Computed values

Cu₂GeTe₃ in Cc, neutral V_Te center (site 3 of 3), 36 atoms/cell by r²SCAN → electronic DOS in a window of about ±0.4 eV centered on the Fermi energy 0.184 states/eV per atom
Ti₅Si₃ in P6₃/mcm, Nb_Ti center (15-fold site), 10% Nb-doped by rSCAN → electronic DOS in a window of about ±0.4 eV centered on the Fermi energy 0.708 states/eV per atom
Ir₂RuW₃ in P4/mmm by PET-OMat-S (machine-learned potential) → lowest zone-centre optic mode frequency (negative when imaginary) 82.23 cm⁻¹
Pt₇HfCa₂P₃ in I4̄m2, neutral P_Pt center (site 1 of 4), pure-element reservoirs, 26-atom supercell by PBEsol → formation energy E_f 2.10 eV
CuMnY₂C in P4/mmm, neutral V_Cu center, pure-element reservoirs, 30-atom supercell by BEEF-vdW (remark: not the ground state; doubtful: it includes the strain energy of another functional's geometry) → formation energy E_f 1.22 eV
Ni₃Ge₂ (0001) in R3̄m, film thickness 12.2 Å by LDA (remark: doubtful: it includes the strain energy of another functional's geometry) → surface energy γ 1.88 J m-2
Sn₂CuNiPd₄ in Pmmm, Pt_Pd center (site 1 of 3), 12.5% Pt-doped by PBEsol+DMFT → largest paramagnetic-state d-shell local moment at long times 0.065 μ_B, largest unscreened (instantaneous) d-shell local moment 0.976 μ_B
stannite SnCdCu₂S₄ in I4̄2m, Lu_Sn center, 1 of 4 replaced by HSE06 → theoretical HOMO-LUMO gap 0.000 eV
CdZn₁₅S₁₀Te₆ in Cm, dopants on nearby sites by Stillinger-Weber (force field) → E(pair) − E(isolated defects) -0.003 eV
GaInNSb (100) in Pmn2₁, film thickness 5.7 Å by LDA → theoretical VBM–CBM gap 0.55 eV
skippenite (Bi2Se2Te) in R-3m by r²SCAN+D3(BJ) → a-axis lattice constant 4.233 Å, c 29.80 Å; vs expt.: a = 4.183, c = 29.137 Å (tetradymite-type)
Sn₂TaTi₃ (101̄0) in P3̄m1, film thickness 4.0 Å by r²SCAN+SOC → electronic DOS in a window of about ±0.2 eV centered on the Fermi energy 1.576 states/eV per atom
PtY₈Ge₃Te₄ in R3̄m, neutral V_Ge center, pure-element reservoirs, 32-atom supercell by r²SCAN → formation energy E_f 2.83 eV
HfVN2 in P4/mmm by SevenNet-l3i5 (machine-learned potential) → mixing energy relative to HfN and VN in the Fm3̄m structure 27.03 meV atom⁻¹
Zn₄KP₃ in R3̄m, Cu_Zn center (4-fold site), 1 of 16 replaced by PET-OMat-S (machine-learned potential) → substitution energy 0.25 eV
Ru₃WTi₄ in P4/mmm, Ta_Ti center (8-fold site), 1 of 16 replaced by PET-OMat-S (machine-learned potential) → substitution energy 0.42 eV
NbTiSi₄ (001) in C2/m, film thickness 21.5 Å by LDA → electronic DOS in a window of about ±0.2 eV centered on the Fermi energy 0.437 states/eV per atom
MnFe5Co6 in Immm, neutral Mn-on-Co antisite (next to 6 Fe and 2 Mn), 24-atom cell, from the pure elements by r²SCAN → formation energy E_f 1.22 eV
BiSrBS₄ in P1̄, neutral Hᵢ center, pure-element reservoirs, 28-atom supercell by PBEsol+D3(BJ) (remark: doubtful: it includes the strain energy of another functional's geometry) → formation energy E_f 1.03 eV
Ga₆P₅Sb in P3m1, Zn_Ga center (site 3 of 6), 1 of 18 replaced by PBEsol+D3(BJ) (remark: doubtful: it includes the strain energy of another functional's geometry) → substitution energy 0.40 eV
Pt₂VS₄Te₂ in C2/m, 2D slab, 2L by LDA (remark: doubtful: the cells may differ in a second way, such as a distortion that only some of them made, so their differences needn't come from the stated change) → work function Φ 5.05 eV
Mg2LaZn4 in I4/mmm, neutral La interstitial, 28-atom cell, from the pure elements by r²SCAN+rVV10 → formation energy E_f 5.15 eV
GeSiCSn in I2₁2₁2₁, B_C center, 1 of 8 replaced by r²SCAN+rVV10 (remark: doubtful) → substitution energy -0.22 eV
Al₃Mn₄Ta in P4/mmm by r²SCAN → a-axis lattice constant 3.051 Å, c 11.59 Å
VMg₅O₆ in C2/m by TASK → largest single-site spin moment (m_max) 2.727 μ_B
Ca₆As₃O₂ in I4/mmm, neutral V_As center (8-fold site), 33 atoms/cell by HSE06 → electronic DOS in a window of about ±0.4 eV centered on the Fermi energy 0.029 states/eV per atom
Ir2Pt in I4/mmm, (100) surface, 6.8 Å film by r²SCAN → electronic DOS in a window of about ±0.2 eV centered on the Fermi energy 1.462 states/eV per atom
Ga₂Al₄Zn₂Fe in Amm2 by PET-OMat-S (machine-learned potential) → elastic Debye temperature θD 271.5 K
ZnIr₃Y₂ in R3̄m, Rh_Ir center, 1 of 12 replaced by optB88-vdW → electronic DOS in a window of about ±0.4 eV centered on the Fermi energy 0.686 states/eV per atom
Hg₂CdS₃ in Cmc2₁ by r²SCAN → formation energy -0.39 eV atom⁻¹
Pd2B in Pnnm by r²SCAN → electronic DOS in a window of about ±0.4 eV centered on the Fermi energy 0.249 states/eV per atom
ZnBaCO₃F₂ in P6₃/m by HISS → theoretical widest band gap in the vicinity of the Fermi level 8.293 eV, theoretical HOMO-LUMO gap 8.293 eV